1. bare Ru(0001) versus methylated amorphous SiO2 (a model of SiOCH), with 2.8 Si-CH3 and 1.4 OH per nm², initial uptake of (2,4-dimethylpentadienyl)(ethylcyclopentadienyl)ruthenium after the inhibitor bis(dimethylamino)dimethylsilane (100 Pa; a full layer wherever it stays), at 10 Pa precursor: transition-state theory on r2SCAN+rVV10 (no better than guessing on published processes) (remark: this method missed its lab check on sticking probabilities; first steps on ideal surfaces, not a film's selectivity; one patch of a glass that a learned potential made; the slab may have a lower form; this approach missed its lab check on selectivity; uptake on Ru(0001) may be too high; uptake on SiOCH is rough) log10 of the Ru(0001)/SiOCH uptake rate ratio at 150 °C 14.6, log10 of the Ru(0001)/SiOCH uptake rate ratio at 250 °C 10.8, log10 of the Ru(0001)/SiOCH uptake rate ratio at 350 °C 8.8